Computed values

HSE06 hybrid DFT gives the (11-20) surface of Nb2WTiC4 [R3m] (4.6 Å film) a work function of 4.12 eV.
HISS gives the (11-20) surface of strontium lanthanum phosphide (SrLa₂P) [R3m, No. 160] (8.1 Å thick layer) a work function of 2.63 eV.